Within HSE06 + Boltzmann transport with a constant mean free path, Pt2Te3 (space group R-3m) (r2SCAN structure) (remark: not checked against measurements; without dispersion, so weakly bound layers or chains may lie too far apart) is found to have a transverse orbital magnetoresistance Δρ/ρ (averaged over three axes, with field times mean free path at 100 T nm) of 2.0 %, a transverse orbital magnetoresistance Δρ/ρ (averaged over three axes, with field times mean free path at 1000 T nm) of 71 %, a longitudinal orbital magnetoresistance Δρ/ρ (averaged over three axes, with field times mean free path at 100 T nm) of 2.5 % and a longitudinal orbital magnetoresistance Δρ/ρ (averaged over three axes, with field times mean free path at 1000 T nm) of 59 %.

single Li atom on freestanding pristine graphene (as adsorbed) was studied in r2SCAN+rVV10 (remark: the spin state depends on the k-mesh), where its Hirshfeld moment of Li equals 0.00 μB and its net spin moment equals 0 μB.

Within RPBE//rev-vdW-DF2, the reaction N2H4* + Cl* → NH2NH* + HCl* on Ru(0001) (remark: not checked against measurements) is found to have a reaction energy (each species adsorbed separately) of 1.17 eV.

CH$_{3}$NC(ads) → CH$_{3}$N(ads) + C(ads) on Mo(321) was studied in harmonic transition-state theory on rev-vdW-DF2 (remark: this method missed its lab check on barriers), where its log10 of the forward rate constant in s⁻¹ (200 °C) equals 4.9, its log10 of the forward rate constant in s⁻¹ (300 °C) equals 6.3, its log10 of the forward rate constant in s⁻¹ (400 °C) equals 7.3 and its log10 of the backward rate constant in s⁻¹ (300 °C, per site at unit coverages) equals 0.3.

The reaction Al* + 3 F* + 2 HNMe2(g) → Al vacancy + AlF(NMe2)2(g) + 2 HF(g) at a top Al atom (originally bonded to 3 F and 3 O) on fluorinated α-Al2O3(0001), with 10.2 F per nm² (in a rebuilt form of the surface, 1.37 nm² cell) was studied in RPBE//r2SCAN+rVV10 (remark: r2SCAN+rVV10 missed its lab check on which materials etch; the starting site has a lower form; the surface has many rebuilt forms, and lower ones may exist), where its overall reaction energy per atom removed equals 4.95 eV.

A Ga atom (bonded to 6 O at 1.88 to 2.34 Å) in amorphous InGaZnO4 (cooled at 270 K/ps) (defect-free, quenched sample 4) was studied in r2SCAN with semicore states (remark: such values missed their lab check; a learned potential made the glass; the sign means little, as η is near 1), where its quadrupole coupling C_Q of ⁷¹Ga equals 26.1 MHz.

The initial uptake of tetrakis(dimethylamido)hafnium after the inhibitor acetylacetone (enol) (100 Pa; a layer with a one-molecule gap in each cell wherever it stays) on bare W(110) versus methylated amorphous SiO2 (a model of SiOCH), with 2.8 Si-CH3 and 1.4 OH per nm² (precursor at 10 Pa) was studied in transition-state theory on optB88-vdW//r2SCAN+rVV10 (no better than guessing on published processes) (remark: r2SCAN+rVV10 missed its lab check on sticking probabilities; first steps on ideal surfaces, not a film's selectivity; one patch of a glass that a learned potential made; the slab may have a lower form; this approach missed its lab check on selectivity; uptake on SiOCH may be too high; uptake on W(110) is rough), where its log10 of the uptake rate on W(110) over that on SiOCH (150 °C) equals -3.6, its log10 of the uptake rate on W(110) over that on SiOCH (250 °C) equals -4.9 and its log10 of the uptake rate on W(110) over that on SiOCH (350 °C) equals -5.8.

Within one-shot HSE06 on r2SCAN+rVV10 orbitals and geometries, a t-ZrO$_{2}$ (112) slab in vacuum (P42/nmc, 8 cation layers) (orientation given for a 3.6 × 3.6 × 5.2 Å bulk cell, each surface with 1 NH in place of 1 O per 37 Å²) (remark: not checked against measurements; it may have no barrier to the lower form; only metastable) is found to have a surface energy (mean of both faces, relative to the crystal and free NH3 and H2O at 0 K) of 2.0 J/m², an energy relative to the bulk monoclinic (P21/c) phase and free NH3 and H2O at 0 K of 671.1 meV per cation and an energy change from the bare film (per O replaced by NH, taking up NH3 and giving off H2O, negative if favorable) of 0.890 eV.

a shorted capacitor of tetragonal (P4mm) BaTiO3 (001) between RuO2-ended SrRuO3(001) electrodes (25 cation planes thick, ending in BaO, cubic perovskite SrRuO3 strained to fit the film, abrupt single-domain model, planes counted from the interface that the polarization points away from) was studied in r2SCAN+rVV10 (remark: not checked against measurements), where its mean cation Bader charge in cation plane 13 equals 1.56 e, its mean cation Bader charge in cation plane 14 equals 2.30 e, its mean cation Bader charge in cation plane 15 equals 1.56 e, its mean cation Bader charge in cation plane 16 equals 2.30 e, its mean cation Bader charge in cation plane 17 equals 1.56 e and its mean cation Bader charge in cation plane 18 equals 2.30 e.

the gas-phase reaction HfCl4(AsH3) → HfCl4 + AsH3 was studied in ωB97M(2)//PBE0-D3(BJ) (remark: not checked against measurements), where its bond dissociation enthalpy at 298 K equals 31.5 kJ/mol.

Within harmonic transition-state theory on r2SCAN+rVV10//rev-vdW-DF2, the reaction Ti(N(CH3)2)2(C2H5)Cl* → Ti(N(CH3)2)2Cl* + C2H5* on Al-terminated γ-TiAl(110) (remark: the same calculation in rev-vdW-DF2 missed its lab check on barriers; the energy of spin polarization is rev-vdW-DF2's; the slab's lower magnetic state isn't used) is found to have a log10 of the forward rate constant in s⁻¹ (200 °C) of 6.4, a log10 of the forward rate constant in s⁻¹ (300 °C) of 7.7, a log10 of the forward rate constant in s⁻¹ (400 °C) of 8.7 and a log10 of the backward rate constant in s⁻¹ (300 °C, per site at unit coverages) of 5.1.

Within HSE06 ΔSCF, a Ge atom (bonded to 2 O at 1.73 to 1.75 Å and 2 N at 1.88 Å; 2.2 Å into the amorphous GeO2 from the interface) in a stack of nitrogen-containing GeO$_{2}$ on the (001) surface of germanium (remark: atoms' shifts narrowly missed their lab check; one small model of the interface; includes this model's interface dipole) is found to have a core-level Ge 2p binding-energy shift (relative to the mean line inside the Ge) of 1.88 eV.

Within r2SCAN, an H atom (neighbours Zn at 1.66 Å (which has 3 O), In at 1.88 Å (5 O); nearest O at 2.62 and 2.81 Å) at interstitial H (charge -1; as H on metal; nearest metals Zn at 1.7 Å, In at 1.9 Å, Zn at 2.5 Å, Zn at 3.2 Å and In at 3.3 Å) in indium zinc oxide (amorphous, 1 In per 1 Zn) (remark: such values missed their lab check, which had only other elements; a learned potential made the glass; usually not the lowest form at this charge) is found to have a quadrupole coupling C_Q of ²H of 0.065 MHz and a field-gradient asymmetry η of 0.22.

Within r2SCAN molecular dynamics, the recoil ejection of GeCl from the surface of Si$_{0.5}$Ge$_{0.5}$(100)-(2×1):Cl surface with one Cl bonded to each dimer atom (kick 25° from the outward normal at a random open azimuth to the group GeCl as a whole, which has 2 Ge-Ge and 1 Ge-Si bonds to the surface and whose Ge lies 2.05 Å below the highest atom, 1.22 nm² cell at 0 K) (remark: not checked against measurements; the threshold for a recoil of one of its atoms alone could be quite different) is found to have a threshold recoil energy of 6.84 eV and a ratio of the threshold recoil energy to the frozen-atom removal energy of 1.35.

an unsupported (11$\bar{2}$0) nanosheet of 10 cation layers taken from the wurtzite polymorph of GaN (P6_3mc) (after adsorption of 1 H$_{2}$O per 29 Å² on each of the two surfaces) was studied in r2SCAN on r2SCAN+rVV10 geometries (remark: the same calculation in r2SCAN+rVV10 missed its lab check), where its surface energy (mean of both faces, relative to the crystal and free H2O at 0 K) equals 0.8 J/m² and its energy change from the bare film (per H2O taken up, negative if favorable) equals -2.090 eV.

Within r2SCAN on r2SCAN+rVV10 geometries, the adsorbed product of the step O-H* + HfCl4 → O-HfCl3* + HCl on β-Si3N4(0001) with 6.0 OH and 6.0 NH per nm² (coverage 0.67 per nm²) (remark: the surface is metastable, as it has a lower form; the product may have lower forms) is found to have a shift of the vacuum level by the adsorbate (relative to the adsorbate-free surface) of -0.30 eV.

Within rev-vdW-DF2, the reaction Al(Me-amd)(C2H5)* → Al(C2H5)* + Me-amd* on Al/Co-terminated CoAl(110) (Me-amd: N,N'-dimethylacetamidinate) (remark: this method puts whole depositions too far uphill) is found to have a reaction energy (each species adsorbed separately) of -0.19 eV.

Within optB88-vdW//rev-vdW-DF2, the elementary step CH$_{3}$N(CH$_{3}$)CHCH$_{2}$* → CH$_{3}$N(CH$_{3}$)CCH$_{2}$* + H* at the Al/Ni-terminated (110) surface of NiAl (remark: the same calculation in rev-vdW-DF2 missed its lab check) is found to have an activation barrier from the adsorbed reactant of 1.05 eV and an energy of the transition state relative to the gas-phase reactant of 0.14 eV.

Within r2SCAN+rVV10, the ligand transfer O* + Hacac → O-H* + acac*, which hands acac to a top Mg atom (originally bonded to 5 O) on bare MgO(100) (1.41 nm² cell) (remark: not checked against measurements) is found to have an adsorption energy before reaction (negative if bound) of -0.96 eV and a reaction energy (from the separated reactants to the product) of -1.43 eV.

Within B2GP-PLYP-D3(BJ)//ωB97X-D3(BJ), the gas-phase dissociative ionization e⁻ + Zn(tBu)2 → Zn(tBu)⁺ + tBu + 2 e⁻ (remark: not checked against measurements) is found to have a thermochemical threshold energy at 0 K of 8.89 eV.

An N atom (bonded to 2 C and Hf) of intact adsorbed Hf(NEtMe)4 on Si-terminated bare CoSi$_{2}$(111) surface (outermost trilayer Si-Co-Si) (surface coverage 0.91 nm⁻²) was studied in PBEsol ΔSCF on r2SCAN+rVV10 geometries (remark: not checked against measurements; the hole is probably overscreened in this small cell), where its core-level N 1s binding-energy shift (relative to N bonded to 2 C and Hf in gaseous Hf(NEtMe)4, after adding the adsorbate-free surface's work function) equals 0.54 eV.

a rutile TiO$_{2}$ supercell (16 formula units) containing 1 oxygen vacancy and 2 Nd substituting for Ti (lowest-energy configuration found, relaxed to zero stress, space group P1, parent rutile axes with a ≤ b) was studied in PBEsol on r2SCAN+rVV10 geometries (remark: not checked against measurements; the rutile cell is partly reconstructed; the rutile cell can't hold a distortion that may lower it), where its mean Born effective charge of Ti along a equals 5.47 e, its mean Born effective charge of Ti along b equals 5.56 e, its mean Born effective charge of Ti along c equals 6.50 e, its mean Born effective charge of Nd along a equals 4.04 e, its mean Born effective charge of Nd along b equals 4.14 e and its mean Born effective charge of Nd along c equals 4.84 e.

the gas-phase ion-pair formation e⁻ + BF3(NHMe2) → BF2(NHMe2)⁺ + F⁻ + e⁻ was studied in ωB97M-V//ωB97X-D3(BJ) (remark: not checked against measurements), where its thermochemical threshold energy at 0 K equals 8.92 eV.

Within transition-state theory on rev-vdW-DF2//r2SCAN+rVV10, the etch step (*Ge)(*Si)SiF2 + HF(g) → (*Si)SiF3 + *GeH (HF breaking the Si-Ge back bond; once the site has reacted with 1 F2; Ge in place of one of the site's Si neighbours) on Si(100)-(2×1), with one F on each dimer atom (1.18 nm² cell) (remark: r2SCAN+rVV10 missed its lab check on barriers) is found to have a log10 of the rate of crossing the barrier in s⁻¹ (from the gas at 1 Torr, per free site, 25 °C) of -13.4, a log10 of the rate of crossing the barrier in s⁻¹ (from the gas at 1 Torr, per free site, 250 °C) of -6.5, a log10 of the rate of crossing the barrier in s⁻¹ (from the gas at 1 Torr, per free site, 600 °C) of -2.8, a log10 of the rate constant of crossing the barrier in s⁻¹ (from the adsorbed state, 25 °C) of -7.9 and a log10 of the rate constant of crossing the barrier in s⁻¹ (from the adsorbed state, 250 °C) of 0.7.

An O atom (bonded to 4 Ga at 1.92 to 2.24 Å) in amorphous-phase Ga$_{2}$O$_{3}$ (melt-quench model no. 2, without defects) was studied in LAK on r2SCAN geometries (remark: such values missed their lab check; a learned potential made the glass), where its quadrupole coupling C_Q of ¹⁷O equals -2.58 MHz.

Within LC-ωPBE, an N(Al)2(Ga) dangling-bond defect near the interfaces of Si$_{3}$N$_{4}$ with the polar faces of Al$_{0.25}$Ga$_{0.75}$N (0.8 Å into the Al0.25Ga0.75N from interface 2, the N face, (000-1), of Al0.25Ga0.75N against Si3N4, total charge 0, reaction: N• + H2 → N-H + H) (remark: one path at one site in one model; the released atom ends up bonded, not free; the start is hardly a minimum; not checked against measurements) is found to have a forward barrier of 0.07 eV.

Within ωB97M-V/SMD//B3LYP-D4, Si nitride Si-N scission by H$_{3}$PO$_{4}$ (Si(NH$_{2}$)(OH)$_{2}$-NHSiH$_{3}$ cluster, aqueous phase) (plus 3 explicit H2O, etchant conc. 1 M, proceeding associatively) (remark: this method missed its lab check; probably overstates the barrier, as another protonated group would leave first; ωB97M-V's Si-N barriers are far below those from measured etch rates) is found to have a Gibbs energy barrier at 25 °C (largest rise from the reactants or any minimum reached first) of 34.2 kJ/mol and a log10 of the Eyring rate per bond in s⁻¹ (25 °C, 1 mol/L of etchant) of 6.8.

B/Gd co-substituted wurtzite AlN with cation-site fractions of 12.5% B and 12.5% Gd (stress-free, Al$_{36}$B$_{6}$Gd$_{6}$N$_{48}$ SQS supercell, one configuration) was studied in r2SCAN (remark: not checked against measurements), where its lattice constant a equals 3.172 Å and its lattice constant c equals 5.025 Å.

a single Mo adatom on Cu(100) with Ga in a quarter of its top layer was studied in transition-state theory on RPBE with r2SCAN+rVV10's prefactor (remark: not checked against measurements; the adatom is metastable, as it's lower once it enters or rearranges the surface; the added element's arrangement is assumed; the prefactor is assumed, and may be tenfold off), where its rate per path of exchange with a surface atom (25 °C) equals 110000 s⁻¹, its rate per path of exchange with a surface atom (100 °C) equals 3.4e+06 s⁻¹, its rate per path of exchange with a surface atom (250 °C) equals 1.6e+08 s⁻¹ and its rate per path of exchange with a surface atom (400 °C) equals 1.4e+09 s⁻¹.

Copper at an interstitial site ($\mathrm{Cu_{i}}$) in zinc blende BAs was studied in HSE06 (remark: a lower state may be missing; this method missed its lab check), where its highest stable charge equals 1 e and its lowest stable charge equals 0.00 e.

gaseous AsH(SiH3)⁻ (singlet, anion of: hydrido(silyl)arsenic) was studied in ωB97X-D3(BJ), where its zero-point energy equals 0.848 eV, its lowest harmonic wavenumber equals 199 cm-1 and its highest harmonic wavenumber equals 2144 cm-1.

Within rev-vdW-DF2, one Ru atom on free-standing monolayer 1H-TaS2 with one S vacancy in the upper face (remark: not checked against measurements; a trap on the path costs more to leave; from below, a trap on the path costs more to leave) is found to have a barrier to pass through the sheet from where it lands (from above) of 1.96 eV and a barrier to pass through the sheet from where it lands (from below) of 1.49 eV.